First-principles data

## Cu2InGaSeS3 (Cm)
DFT (LDA) results
remark: doubtful: it includes the strain energy of another functional's geometry
energy of mixing from Cu2InGaS4 and Cu2InGaSe4 in the I-42m structure: 2.473 meV/atom